First-principles data

Within a dielectric-dependent hybrid with spin–orbit coupling, the junction between PbSn0.5Zr0.5O3 and YLuO3 on a (001) KTaO3 substrate is found to have a calculated Eg(first layer) of 3.10 eV and a calculated Eg(second layer) of 6.34 eV. the junction between GaN and In0.25Al0.125Ga0.625N on a (10−10) In0.25Al0.125Ga0.625N substrate was studied in HSE06 with spin–orbit coupling, where its calculated Eg(first layer) equals 2.81 eV. the junction between In0.25Al0.625Ga0.125N and GaN on a (0001) GaN substrate was studied in HSE06 with spin–orbit coupling, where its calculated Eg(first layer) equals 3.34 eV and its calculated Eg(second layer) equals 3.22 eV. Within HSE06 with spin–orbit coupling, the junction between CdSe and ZnTe0.5Se0.5 on a (001) ZnTe substrate is found to have a calculated Eg(first layer) of 1.38 eV and a calculated Eg(second layer) of 1.80 eV.